DFT results

## α-cristobalite SiO2(101) with 4.9 single silanols per nm², etch step (*O)SiF3 + HF(g) + H2O(g) → *OH + H2O(g) + SiF4(g) (HF breaking the last Si-O back bond, with H2O as the proton's relay; once the site has reacted with 2 HF), 1.63 nm² cell
r2SCAN+rVV10 results
bond length of the newly formed O–H bond in the product state: 0.96 Å